r²SCAN gives Fe4CoRh3 [P4/mmm] a 3d orbital population per Fe atom (occupied states) of 6.5, a barycentre of the filled part of the Fe 3d band referenced to the Fermi energy of -3.92 eV, a 3d orbital population per Co atom (occupied states) of 7.8, a barycentre of the filled part of the Co 3d band referenced to the Fermi energy of -3.06 eV, a 4d orbital population per Rh atom (occupied states) of 8.4 and a barycentre of the filled part of the Rh 4d band referenced to the Fermi energy of -3.36 eV.
r²SCAN predicts that YCuIn [Pmma, #51] has a 5p orbital population per In atom (occupied states) of 2.4 and a barycentre of the filled part of the In 5p band referenced to the Fermi energy of -2.54 eV.
r²SCAN+rVV10 gives magnesium gallium selenide [I-42m, #121] a mean net atomic charge of Mg from Bader analysis of 1.64 e, a mean net atomic charge of Ga from Bader analysis of 1.09 e and a mean net atomic charge of Se from Bader analysis of -0.95 e.
r²SCAN predicts that Ca₂PdGa₂ [C2/m, #12] has an elastic constant C44 of 29.6 GPa, an elastic constant C55 of 19.2 GPa, an elastic constant C66 of 26.9 GPa, an elastic constant C15 of -2.1 GPa, an elastic constant C25 of 5.1 GPa and an elastic constant C35 of -3.6 GPa.
r²SCAN predicts that CsNaGe2 [P21/c] has an energy above the ground-state hull of 0.0 meV per atom, a cohesive energy per atom of 2.66 eV atom⁻¹ and a crystal density of 3.87 g/cm^3.
r²SCAN gives HfCo₂Pd [P4/mmm, #123] a principal component of the electric field gradient at the hafnium site of 0.34 ×10²¹ V/m², a Hf quadrupolar asymmetry parameter η_Q of 0.00, an absolute value of eQV_zz/h at the hafnium nucleus of 28.0 MHz, a highest-frequency Hf NQR line of 6.00 MHz, a principal component of the electric field gradient at the cobalt site of 4.43 ×10²¹ V/m² and a Co quadrupolar asymmetry parameter η_Q of 0.13.
r²SCAN+rVV10 gives Ni₅SbSe₂ [I4/mmm, #139] a g(E_F) of 0.66 per eV per atom.
r²SCAN+U shifted to the HSE06 gap gives rubidium hexafluoronickelate(IV) [Fm-3m, #225] a direct absorption edge (α = 10 μm⁻¹) of 5.24 eV, a linear absorption coefficient (direct transitions, 589 nm) of 0.00 per μm and an ideal solar conversion efficiency of a 0.5 micron thick PV cell without phonon-assisted absorption of 0.0 %.